Relaxed structures from a DFT study of N on O's site near the interface of Al2O3 on Al0.25Ga0.75N(0001)

They can include metastable forms and reference structures, such as a clean host or a free molecule. Learned potentials proposed many of the starting structures, and made any amorphous part.

A periodic cell (Al71Ga56H4N76O78, charge -1), relaxed in r2SCAN:
285
Lattice="11.4785 0 0 -0.4415 11.47 0 -0.3357 -0.4538 23.5157" pbc="T T T"
N 3.495 0.886 0.025
N 5.58 3.178 0.047
N 8.725 2.399 0.148
N 2.529 3.999 0.125
N 10.951 4.795 0.108
N 7.846 5.496 0.069
N 0.804 10.092 0.065
N 0.358 1.682 0.194
N 4.713 6.292 0.196
N 6.925 8.596 0.186
N 6.538 0.166 0.317
N 1.738 7.082 0.274
N 10.044 7.844 0.322
N 3.955 9.332 0.26
N 9.116 10.923 0.322
Al 5.176 1.459 0.731
Ga 2.183 2.178 0.723
Ga 10.476 3.007 0.743
Ga 7.35 3.719 0.684
Ga 4.324 4.466 0.761
Ga 1.22 5.255 0.799
Ga 9.574 6 0.804
Ga 6.54 6.765 0.775
Al 3.49 7.575 0.839
Ga 0.357 8.353 0.848
Ga 2.568 10.623 0.761
Ga 10.956 11.339 0.803
Al 8.286 0.72 0.875
Ga 8.671 9.094 0.893
Al 5.67 9.838 0.862
N 5.169 1.39 2.675
N 2.149 2.165 2.699
N 10.513 2.967 2.698
N 7.396 3.723 2.685
N 4.312 4.489 2.723
N 6.519 6.798 2.732
N 3.394 7.559 2.727
N 5.659 9.892 2.748
N 2.548 10.666 2.723
N 10.945 11.369 2.747
N 8.237 0.68 2.755
N 1.236 5.304 2.753
N 9.61 6.012 2.759
N 0.391 8.306 2.788
N 8.723 9.09 2.811
Al 6.501 0.182 3.341
Al 3.439 0.929 3.336
Ga 5.635 3.192 3.316
Ga 2.543 3.973 3.336
Ga 4.748 6.283 3.346
Ga 3.867 9.363 3.346
Ga 0.361 1.695 3.353
Ga 8.732 2.472 3.351
Ga 10.947 4.743 3.374
Ga 7.828 5.5 3.351
Al 1.679 7.045 3.369
Ga 10.066 7.806 3.377
Ga 6.951 8.579 3.403
Ga 0.804 10.114 3.397
Ga 9.16 10.89 3.392
N 6.519 0.174 5.24
N 3.4 0.891 5.251
N 0.307 1.715 5.311
N 8.78 2.468 5.308
N 5.639 3.208 5.274
N 2.537 3.97 5.286
N 10.924 4.698 5.331
N 7.805 5.539 5.303
N 4.788 6.312 5.301
N 1.66 7.035 5.264
N 10.031 7.838 5.324
N 3.836 9.385 5.297
N 0.821 10.123 5.342
N 9.167 10.834 5.344
N 6.986 8.56 5.352
Ga 8.282 0.674 5.934
Ga 5.171 1.422 5.9
Ga 2.093 2.186 5.943
Al 10.499 2.951 5.946
Ga 7.412 3.725 5.912
Ga 4.312 4.503 5.88
Ga 1.22 5.253 5.94
Ga 9.604 6.023 5.907
Al 6.524 6.803 5.9
Ga 3.423 7.579 5.912
Ga 0.342 8.322 5.939
Al 8.732 9.081 5.934
Ga 5.63 9.865 5.92
Al 2.546 10.627 5.927
Ga 11.382 -0.089 5.967
N 5.154 1.433 7.847
N 4.259 4.491 7.816
N 9.618 6.009 7.838
N 6.524 6.805 7.781
N 8.751 9.089 7.827
N 2.562 10.601 7.826
N -0.068 -0.062 7.924
N 8.282 0.696 7.891
N 2.051 2.22 7.918
N 10.492 2.894 7.853
N 7.433 3.687 7.861
N 1.253 5.226 7.905
N 3.426 7.623 7.861
N 0.342 8.309 7.884
N 5.581 9.872 7.866
Ga 5.613 3.228 8.42
Ga 7.841 5.522 8.442
Ga 4.75 6.296 8.402
Ga 6.96 8.611 8.442
Ga 6.499 0.189 8.52
Ga 3.39 0.915 8.516
Al 0.324 1.678 8.543
Al 8.745 2.437 8.472
Al 2.561 3.966 8.472
Ga 10.909 4.721 8.488
Ga 1.675 7.049 8.509
Ga 10.053 7.779 8.518
Al 3.852 9.373 8.479
Ga 0.803 10.086 8.544
Ga 9.185 10.87 8.527
N 5.568 3.261 10.348
N 4.751 6.273 10.315
N 8.767 2.463 10.36
N 2.634 3.976 10.377
N 10.893 4.694 10.429
N 7.813 5.535 10.366
N 6.932 8.683 10.373
N 3.851 9.408 10.375
N 6.451 0.203 10.479
N 3.356 0.884 10.484
N 0.295 1.663 10.49
N 1.691 7.03 10.479
N 10.06 7.738 10.457
N 0.85 10.037 10.505
N 9.199 10.86 10.472
Ga 7.363 3.722 10.852
Ga 1.224 5.202 10.895
Ga 6.498 6.838 10.925
Ga 5.109 1.513 11.044
Al 10.473 2.94 11.012
Al 4.357 4.561 10.97
Ga 3.491 7.589 10.991
Ga 8.739 9.073 11.03
Al 5.598 9.895 10.992
Ga 8.273 0.683 11.143
Ga 2.072 2.227 11.065
Al 2.549 10.593 11.125
Ga -0.073 -0.206 11.197
Ga 9.546 5.977 11.23
Ga 0.33 8.249 11.157
H 8.296 0.649 12.672
O 7.259 3.464 12.7
O 4.695 4.776 12.72
O 1.2 5.031 12.734
O 6.564 7.263 12.699
O 5.356 9.856 12.732
O 4.699 2.061 12.847
O 10.447 3.157 12.809
O 3.854 7.456 12.797
O 9.048 8.801 12.842
O 2.606 10.781 12.923
O 1.853 2.443 12.973
O -0.251 10.67 12.984
N 8.998 5.767 13.071
O 0.242 7.881 13.06
Al 8.849 3.85 13.408
Al 8.135 7.436 13.531
Al 5.655 3.431 13.607
Al 0.54 3.599 13.684
Al 5.338 8.234 13.7
Al 3.959 5.998 13.826
Al 0.847 6.394 13.806
Al 4.194 10.69 13.822
Al 3.284 2.198 14.002
Al 10.533 9.15 13.971
Al 1.115 11.16 14.199
O 8.623 1.23 14.692
O -0.279 5.35 14.69
O 2.396 6.205 14.703
O 6.988 8.462 14.737
O 5.507 0.414 14.786
O 4.056 3.626 14.822
O 5.108 6.718 14.93
O 4.273 9.275 14.874
O 3.044 0.74 15.025
O 0.388 0.815 15.005
Al 9.42 5.748 14.985
O 9.692 7.596 15.048
O 6.556 3 15.102
O 9.038 3.959 15.123
O 9.472 10.183 15.109
Al 10.086 0.476 15.233
O 0.78 9.67 15.159
Al 7.029 1.155 15.355
O 0.92 3.332 15.416
O 7.558 5.857 15.621
Al 7.994 9.513 15.806
Al 6.513 7.215 16.039
Al 7.498 4.113 16.188
Al 4.513 0.767 16.332
Al -0.02 4.711 16.381
O 7.163 10.881 16.425
Al 0.559 1.883 16.527
Al 2.381 6.363 16.469
Al 4.387 3.881 16.563
Al 4.046 9.039 16.567
O 10.35 1.216 16.816
O 2.525 8.116 16.774
Al 1.013 9.152 16.806
O 9.806 5.716 16.878
O 6.162 1.349 16.996
O 0.801 6.089 17.013
Al 9.665 7.508 16.97
O 8.002 8.17 16.994
O 3.841 2.289 17.119
O 5.308 7.936 17.235
O 5.943 4.438 17.262
O 3.314 5.128 17.319
O 3.948 10.675 17.295
O 10.843 8.792 17.351
O -0.202 3.377 17.553
O 8.5 3.701 17.686
Al 7.152 0.265 17.877
Al 9.607 2.356 17.922
O 1.534 1.318 17.99
O 1.594 9.826 18.402
O 8.474 1.082 18.622
Al 9.087 5.231 18.57
Al 3.261 2.239 18.782
O 9.74 7.14 18.911
Al 5.075 7.586 18.958
Al 10.289 9.213 19.021
Al 1.527 -0.071 19.123
Al 5.894 4.549 19.065
O 5.894 10.727 19.097
O 2.101 3.59 19.212
Al 2.936 5.215 19.249
O 8.692 10.021 19.246
Al 4.086 10.587 19.213
O -0.623 10.928 19.221
Al 0.271 3.344 19.333
O 3.76 8.744 19.285
O 4.658 5.929 19.352
O 1.718 6.572 19.411
O 3.407 0.545 19.485
O 10.533 2.061 19.484
O 4.78 3.199 19.54
O 10.656 4.839 19.512
Al 1.967 8.375 19.548
Al 9.832 0.387 19.55
O 7.535 5.128 19.59
Al -0.154 6.574 19.697
Al 7.1 9.623 19.719
O 6.507 8.02 19.809
O 0.145 8.436 19.983
O 1.592 -0.332 21.041
O 6.708 1.995 21.225
O 0.544 3.502 21.224
O 3.042 5.026 21.185
O 3.995 10.545 21.206
O 9.284 0.529 21.287
Al 5.219 2.852 21.41
O 5.796 4.673 21.431
O 2.065 8.602 21.368
O 3.409 2.205 21.453
O 8.932 3.766 21.475
Al 7.59 5.046 21.515
O 10.831 6.285 21.466
O 7.22 9.686 21.499
Al 3.192 0.384 21.556
O 8.02 6.843 21.611
O 4.83 7.564 21.605
O 10.019 9.196 21.621
Al 0.483 9.522 21.632
Al 10.595 4.46 21.698
Al 8.33 2.036 21.762
Al 2.235 3.547 21.757
Al 4.469 5.814 21.835
Al 6.629 7.997 21.75
Al 3.687 8.935 21.91
Al 9.635 7.456 22.007
Al 8.742 10.396 22.015
H 0.019 1.205 22.688
H 6.227 -0.307 22.806
H 1.365 6.649 22.769

A periodic cell (Al71Ga56H4N76O78, charge +1), relaxed in r2SCAN:
285
Lattice="11.4785 0 0 -0.4415 11.47 0 -0.3357 -0.4538 23.5157" pbc="T T T"
N 3.493 0.878 0.024
N 5.574 3.173 0.041
N 2.53 3.995 0.131
N 10.948 4.784 0.123
N 7.839 5.488 0.069
N 0.804 10.087 0.073
N 0.355 1.679 0.199
N 8.719 2.393 0.159
N 4.707 6.287 0.206
N 6.918 8.587 0.182
N 6.535 0.16 0.314
N 1.732 7.076 0.278
N 10.038 7.84 0.321
N 3.946 9.321 0.251
N 9.115 10.915 0.339
Al 5.175 1.454 0.734
Ga 2.18 2.174 0.73
Ga 7.345 3.714 0.698
Ga 10.472 2.999 0.758
Ga 4.32 4.461 0.775
Ga 1.219 5.25 0.81
Ga 9.569 5.995 0.811
Ga 6.535 6.76 0.784
Al 3.482 7.569 0.849
Ga 2.569 10.619 0.769
Ga 10.957 11.339 0.813
Al 8.28 0.715 0.885
Ga 0.351 8.346 0.855
Ga 8.664 9.084 0.902
Al 5.664 9.833 0.857
N 5.168 1.399 2.673
N 2.149 2.172 2.7
N 10.509 2.973 2.707
N 7.392 3.731 2.69
N 4.313 4.493 2.73
N 6.518 6.802 2.736
N 3.394 7.562 2.733
N 5.657 9.896 2.743
N 2.55 10.673 2.722
N 8.235 0.689 2.761
N 1.235 5.307 2.759
N 9.606 6.017 2.762
N 0.389 8.31 2.792
N 8.719 9.094 2.817
N 10.945 11.377 2.751
Al 6.497 0.189 3.337
Al 3.441 0.938 3.336
Ga 5.635 3.198 3.324
Ga 2.544 3.98 3.341
Ga 3.866 9.368 3.344
Ga 0.362 1.705 3.352
Ga 8.729 2.482 3.355
Ga 10.945 4.752 3.377
Ga 7.827 5.508 3.358
Ga 4.749 6.287 3.353
Al 1.679 7.048 3.371
Ga 10.063 7.811 3.379
Ga 6.945 8.583 3.404
Ga 0.806 10.121 3.39
Ga 9.158 10.898 3.387
N 6.515 0.193 5.236
N 3.405 0.911 5.252
N 0.31 1.74 5.308
N 8.778 2.495 5.314
N 5.645 3.227 5.283
N 2.542 3.988 5.293
N 10.923 4.72 5.338
N 7.809 5.559 5.312
N 4.795 6.325 5.311
N 1.663 7.046 5.267
N 10.03 7.852 5.33
N 3.836 9.399 5.292
N 0.825 10.142 5.334
N 9.166 10.856 5.339
N 6.982 8.573 5.356
Ga 11.388 -0.064 5.942
Ga 8.276 0.7 5.913
Ga 5.174 1.444 5.901
Ga 2.097 2.204 5.938
Al 10.501 2.974 5.941
Ga 7.412 3.753 5.92
Ga 4.317 4.516 5.885
Ga 1.22 5.265 5.938
Ga 9.602 6.039 5.914
Al 6.529 6.816 5.91
Ga 3.427 7.594 5.902
Ga 0.347 8.341 5.916
Al 8.729 9.103 5.915
Ga 5.626 9.884 5.903
Al 2.551 10.647 5.914
N 4.27 4.509 7.828
N 6.536 6.82 7.806
N 8.746 9.128 7.812
N 2.57 10.63 7.815
N -0.056 -0.022 7.899
N 8.274 0.74 7.873
N 5.162 1.468 7.856
N 2.059 2.247 7.918
N 10.496 2.93 7.854
N 7.439 3.736 7.882
N 1.252 5.241 7.914
N 9.619 6.038 7.862
N 3.432 7.642 7.854
N 0.353 8.34 7.864
N 5.577 9.901 7.851
Ga 5.631 3.257 8.441
Ga 4.748 6.313 8.395
Ga 6.95 8.646 8.41
Ga 6.499 0.211 8.498
Ga 3.397 0.943 8.503
Al 0.331 1.716 8.526
Al 8.746 2.48 8.455
Al 2.572 3.987 8.469
Ga 10.911 4.743 8.492
Ga 7.853 5.551 8.485
Ga 1.678 7.069 8.476
Ga 10.062 7.828 8.464
Al 3.852 9.396 8.458
Ga 0.809 10.123 8.503
Ga 9.191 10.927 8.457
N 8.774 2.511 10.339
N 4.749 6.293 10.317
N 6.918 8.729 10.345
N 5.613 3.296 10.386
N 2.651 4 10.384
N 1.683 7.046 10.447
N 10.071 7.833 10.412
N 3.842 9.427 10.357
N 9.208 10.946 10.4
N 6.46 0.223 10.47
N 3.371 0.914 10.479
N 0.3 1.719 10.481
N 10.878 4.735 10.47
N 7.841 5.587 10.478
N 0.847 10.087 10.471
Ga 7.412 3.748 10.932
Ga 1.238 5.221 10.877
Ga 6.473 6.899 10.901
Ga 8.73 9.169 10.892
Ga 8.278 0.727 11.039
Ga 5.126 1.534 11.029
Al 10.454 2.968 11.037
Al 4.377 4.578 10.977
Ga 3.473 7.609 10.954
Al 5.572 9.928 10.995
Ga -0.067 -0.142 11.133
Ga 2.084 2.251 11.056
Ga 0.359 8.297 11.08
Al 2.546 10.622 11.093
Ga 9.606 6.105 11.16
H 8.331 0.792 12.576
O 4.714 4.758 12.744
O 1.137 5.012 12.713
O 6.417 7.396 12.668
O 8.924 9.123 12.73
O 5.248 9.913 12.733
O 7.35 3.411 12.777
O 3.736 7.451 12.778
O 4.743 2.012 12.866
O 10.398 2.981 12.869
O 2.538 10.784 12.89
O 1.869 2.444 12.982
O 0.207 7.903 12.99
O -0.278 10.74 12.952
N 9.01 6.315 13.122
Al 7.936 7.825 13.414
Al 5.686 3.391 13.627
Al 8.763 2.784 13.745
Al 0.504 3.574 13.662
Al 5.149 8.293 13.678
Al 3.906 5.993 13.794
Al 0.773 6.384 13.774
Al 10.51 9.222 13.75
Al 4.096 10.765 13.853
Al 3.311 2.173 13.982
Al 1.131 11.123 14.169
O 9.51 7.386 14.389
O 8.696 1.207 14.629
O -0.409 5.322 14.605
O 2.333 6.159 14.674
O 5.559 0.345 14.843
O 4.122 3.559 14.841
O 6.903 8.558 14.753
Al 9.217 5.591 14.901
O 5.032 6.765 14.89
O 4.147 9.303 14.87
O 3.128 0.664 14.966
O 0.437 0.765 15.047
O 6.654 2.85 15.086
O 8.996 3.847 15.101
O 0.76 9.635 15.123
O 9.487 10.073 15.092
Al 10.174 0.363 15.261
Al 7.049 1.041 15.439
O 0.866 3.33 15.393
O 7.441 5.743 15.571
Al 7.986 9.508 15.838
Al 6.457 7.166 15.955
Al 7.433 4.041 16.23
Al -0.11 4.707 16.316
Al 4.529 0.732 16.366
Al 2.314 6.331 16.443
O 7.296 10.969 16.436
Al 0.554 1.896 16.539
Al 4.319 3.848 16.59
Al 4.011 9.011 16.57
O 10.32 1.211 16.783
O 9.71 5.699 16.772
O 2.496 8.073 16.768
Al 0.977 9.096 16.765
O 0.698 6.115 16.922
O 8.075 8.067 16.853
O 6.17 1.311 17.049
O 3.818 2.242 17.128
Al 9.639 7.385 17.239
O 5.331 7.933 17.203
O 5.899 4.352 17.265
O 3.248 5.103 17.292
O 10.784 8.722 17.337
O 3.956 10.643 17.313
O -0.228 3.377 17.532
O 8.49 3.662 17.687
Al 7.173 0.264 17.95
Al 9.627 2.344 17.934
O 1.512 1.316 17.984
O 1.528 9.795 18.362
Al 9.053 5.136 18.637
O 8.492 1.088 18.659
Al 3.28 2.223 18.817
Al 5.072 7.564 18.936
O 9.668 6.975 18.964
Al 10.351 9.312 19.009
Al 1.556 -0.075 19.108
Al 5.865 4.512 19.086
O 5.915 10.683 19.103
O 2.104 3.574 19.198
O 3.74 8.716 19.243
O 8.703 9.986 19.182
Al 4.098 10.556 19.231
O -0.614 10.981 19.211
Al 0.29 3.33 19.332
Al 2.921 5.202 19.255
O 4.643 5.903 19.297
O 1.685 6.539 19.374
O 3.398 0.509 19.464
O 10.549 2.059 19.483
O 4.771 3.16 19.547
O 10.661 4.792 19.503
Al 1.941 8.346 19.517
Al 9.843 0.411 19.593
O 7.506 5.069 19.601
Al -0.168 6.523 19.731
Al 7.129 9.584 19.731
O 6.51 7.992 19.785
O 0.102 8.389 19.935
O 1.592 -0.361 21.028
O 6.702 1.975 21.223
O 0.549 3.49 21.225
O 3.036 5.018 21.176
O 3.983 10.513 21.189
O 9.282 0.511 21.303
O 2.041 8.575 21.335
O 3.394 2.182 21.437
Al 5.214 2.83 21.446
O 5.775 4.659 21.424
O 8.929 3.748 21.476
Al 7.576 5.024 21.543
O 10.82 6.255 21.475
O 7.252 9.65 21.493
Al 3.183 0.362 21.573
O 8.016 6.822 21.601
O 4.82 7.544 21.581
O 10.033 9.191 21.613
Al 10.594 4.428 21.73
Al 0.485 9.514 21.659
Al 8.317 2.025 21.785
Al 2.235 3.536 21.771
Al 6.624 7.971 21.758
Al 4.456 5.799 21.859
Al 3.666 8.905 21.906
Al 9.628 7.441 22.011
Al 8.752 10.38 22.044
H 0.015 1.207 22.693
H 6.227 -0.305 22.803
H 1.36 6.64 22.773

A periodic cell (Al71Ga56H4N76O78, charge +1), relaxed in r2SCAN:
285
Lattice="11.4785 0 0 -0.4415 11.47 0 -0.3357 -0.4538 23.5157" pbc="T T T"
N 3.488 0.885 0.021
N 5.573 3.178 0.045
N 2.526 4.001 0.129
N 10.945 4.795 0.123
N 7.838 5.495 0.073
N 0.798 10.091 0.067
N 0.353 1.684 0.201
N 8.719 2.399 0.158
N 4.707 6.29 0.209
N 6.915 8.593 0.191
N 6.533 0.164 0.321
N 1.731 7.081 0.283
N 10.035 7.844 0.334
N 3.943 9.328 0.258
N 9.11 10.921 0.339
Al 5.171 1.457 0.731
Ga 2.179 2.179 0.727
Ga 7.345 3.719 0.692
Ga 10.472 3.006 0.754
Ga 4.318 4.465 0.772
Ga 1.217 5.255 0.81
Ga 9.566 6.001 0.815
Ga 6.534 6.764 0.785
Ga 2.562 10.623 0.764
Ga 10.954 11.34 0.81
Al 8.279 0.72 0.886
Al 3.483 7.574 0.85
Ga 0.351 8.353 0.855
Ga 8.661 9.092 0.906
Al 5.661 9.837 0.863
N 5.17 1.396 2.678
N 2.152 2.17 2.703
N 10.513 2.971 2.71
N 7.396 3.729 2.694
N 4.316 4.492 2.734
N 6.521 6.8 2.743
N 3.398 7.56 2.739
N 2.552 10.67 2.726
N 8.238 0.686 2.765
N 1.238 5.305 2.763
N 9.61 6.015 2.771
N 0.393 8.308 2.797
N 8.722 9.093 2.824
N 5.659 9.894 2.751
N 10.948 11.373 2.753
Al 6.501 0.186 3.343
Al 3.443 0.934 3.338
Ga 5.638 3.194 3.323
Ga 2.547 3.976 3.343
Ga 3.868 9.366 3.349
Ga 0.366 1.7 3.353
Ga 8.733 2.478 3.354
Ga 10.95 4.748 3.38
Ga 7.831 5.504 3.359
Ga 4.751 6.285 3.356
Al 1.683 7.046 3.376
Ga 10.069 7.81 3.382
Ga 6.949 8.582 3.408
Ga 0.808 10.118 3.396
Ga 9.163 10.896 3.392
N 6.524 0.181 5.245
N 3.411 0.9 5.258
N 0.318 1.725 5.314
N 8.786 2.481 5.319
N 5.652 3.218 5.287
N 2.551 3.978 5.299
N 10.934 4.709 5.345
N 7.818 5.548 5.319
N 4.803 6.317 5.32
N 1.673 7.038 5.275
N 10.04 7.843 5.338
N 3.845 9.389 5.304
N 0.832 10.131 5.343
N 9.176 10.845 5.347
N 6.992 8.564 5.364
Ga 8.288 0.684 5.923
Ga 5.181 1.432 5.903
Ga 2.104 2.194 5.943
Al 10.511 2.959 5.943
Ga 7.422 3.739 5.916
Ga 4.325 4.508 5.891
Ga 1.232 5.258 5.944
Ga 9.615 6.03 5.913
Al 6.538 6.809 5.91
Ga 3.435 7.585 5.915
Ga 0.357 8.331 5.929
Al 8.739 9.093 5.925
Ga 5.636 9.872 5.915
Al 2.557 10.636 5.924
Ga -0.083 -0.078 5.955
N 4.283 4.498 7.837
N 6.551 6.808 7.813
N 8.76 9.107 7.824
N 2.58 10.612 7.827
N -0.046 -0.046 7.917
N 8.292 0.713 7.886
N 5.172 1.451 7.858
N 2.07 2.232 7.925
N 10.508 2.905 7.856
N 7.452 3.712 7.885
N 1.268 5.229 7.922
N 9.633 6.018 7.866
N 3.445 7.626 7.873
N 0.366 8.321 7.88
N 5.595 9.879 7.869
Ga 5.638 3.239 8.442
Ga 4.766 6.301 8.413
Ga 6.973 8.627 8.438
Ga 6.511 0.196 8.503
Ga 3.407 0.926 8.508
Al 0.343 1.693 8.535
Al 8.762 2.451 8.462
Al 2.585 3.972 8.477
Ga 10.93 4.716 8.486
Ga 7.866 5.53 8.46
Ga 1.69 7.054 8.502
Ga 10.075 7.811 8.482
Al 3.865 9.382 8.473
Ga 0.821 10.102 8.527
Ga 9.205 10.896 8.489
N 8.786 2.472 10.349
N 4.781 6.282 10.334
N 5.619 3.275 10.383
N 2.667 3.984 10.394
N 10.082 7.783 10.427
N 6.949 8.701 10.381
N 3.864 9.416 10.373
N 9.226 10.895 10.437
N 6.47 0.207 10.472
N 3.381 0.894 10.482
N 0.314 1.691 10.489
N 10.9 4.692 10.454
N 7.829 5.545 10.454
N 1.703 7.029 10.484
N 0.863 10.054 10.498
Ga 7.417 3.706 10.926
Ga 1.251 5.198 10.894
Ga 5.134 1.517 11.034
Al 10.467 2.934 11.041
Al 4.395 4.565 10.987
Ga 6.506 6.879 10.955
Ga 3.503 7.6 10.974
Ga 8.762 9.119 10.98
Al 5.601 9.911 10.995
Ga 8.29 0.687 11.06
Ga 2.098 2.23 11.057
Ga 9.613 6.026 11.128
Ga 0.36 8.269 11.13
Al 2.564 10.605 11.114
Ga -0.048 -0.169 11.168
H 8.325 0.708 12.596
O 4.746 4.768 12.747
O 1.127 4.98 12.727
O 6.604 7.327 12.732
O 5.344 9.883 12.738
O 7.359 3.409 12.771
O 3.87 7.464 12.78
O 9.072 9.017 12.81
O 4.752 2.032 12.856
O 10.409 2.963 12.872
O 2.602 10.79 12.912
O 1.884 2.413 12.984
N 9.035 6.136 12.986
O 0.206 7.876 13.039
O -0.228 10.754 12.977
Al 5.695 3.401 13.633
Al 8.139 7.733 13.566
Al 0.524 3.521 13.651
Al 5.297 8.273 13.71
Al 8.772 2.836 13.761
Al 3.968 6.014 13.808
Al 0.803 6.367 13.789
Al 4.174 10.715 13.834
Al 10.6 9.249 13.909
Al 3.333 2.172 13.987
Al 1.154 11.183 14.189
O 8.679 1.257 14.62
O -0.425 5.392 14.612
O 2.38 6.169 14.65
O 5.535 0.383 14.824
O 4.132 3.564 14.842
O 6.945 8.564 14.768
Al 9.253 5.656 14.906
O 5.092 6.76 14.915
O 9.522 7.557 14.921
O 4.229 9.29 14.873
O 3.085 0.708 15.005
O 0.427 0.811 15.055
O 6.665 2.89 15.09
O 9.014 3.901 15.104
O 0.741 9.663 15.108
O 9.476 10.174 15.118
Al 10.159 0.437 15.267
Al 7.034 1.069 15.44
O 0.837 3.364 15.39
O 7.477 5.795 15.575
Al 7.998 9.543 15.859
Al 6.49 7.211 16.017
Al 7.451 4.083 16.229
Al -0.129 4.727 16.324
Al 4.501 0.754 16.365
Al 2.333 6.356 16.422
O 7.267 11.006 16.425
Al 0.545 1.928 16.558
Al 4.322 3.868 16.593
Al 4.02 9.028 16.57
O 2.498 8.104 16.729
O 10.301 1.273 16.787
O 9.719 5.679 16.823
Al 0.982 9.127 16.766
O 0.707 6.15 16.861
O 6.144 1.335 17.043
Al 9.654 7.449 16.981
O 8.002 8.144 16.961
O 3.804 2.269 17.135
O 5.308 7.941 17.225
O 5.902 4.393 17.256
O 3.243 5.123 17.289
O 10.795 8.779 17.29
O 3.943 10.661 17.302
O -0.215 3.407 17.55
O 8.472 3.687 17.695
Al 7.153 0.291 17.948
O 1.502 1.321 17.988
Al 9.605 2.375 17.961
O 1.551 9.81 18.358
Al 9.058 5.224 18.583
O 8.479 1.104 18.664
Al 3.265 2.236 18.822
O 9.715 7.104 18.864
Al 5.058 7.578 18.953
Al 10.279 9.229 18.979
Al 1.517 -0.078 19.104
Al 5.87 4.537 19.08
O 5.891 10.705 19.098
O 2.096 3.591 19.209
O 8.671 10.012 19.199
Al 4.075 10.57 19.226
O -0.64 10.932 19.185
Al 0.27 3.363 19.342
Al 2.908 5.223 19.251
O 4.632 5.915 19.306
O 1.668 6.561 19.347
O 3.729 8.729 19.253
O 3.387 0.525 19.472
O 10.552 2.061 19.488
O 4.775 3.178 19.544
O 10.634 4.84 19.494
Al 1.932 8.367 19.522
Al 9.838 0.394 19.577
O 7.511 5.123 19.585
Al -0.192 6.57 19.704
Al 7.1 9.605 19.733
O 6.491 8.009 19.805
O 0.106 8.426 19.947
O 1.572 -0.347 21.023
O 6.701 1.986 21.226
O 0.535 3.526 21.223
O 3.025 5.041 21.178
O 3.97 10.525 21.193
O 9.283 0.522 21.299
O 2.036 8.582 21.343
O 3.388 2.2 21.437
Al 5.212 2.842 21.43
O 5.777 4.673 21.421
O 8.922 3.764 21.476
Al 7.577 5.043 21.524
O 10.805 6.284 21.462
O 7.226 9.672 21.502
Al 3.17 0.374 21.559
O 8.009 6.839 21.609
O 4.811 7.555 21.595
O 10.012 9.194 21.623
Al 0.465 9.517 21.636
Al 10.581 4.46 21.725
Al 8.321 2.034 21.776
Al 2.226 3.554 21.764
Al 6.614 7.988 21.76
Al 4.453 5.809 21.856
Al 3.657 8.917 21.909
Al 9.618 7.457 22.023
Al 8.738 10.391 22.038
H 0.012 1.208 22.695
H 6.226 -0.306 22.81
H 1.362 6.649 22.778
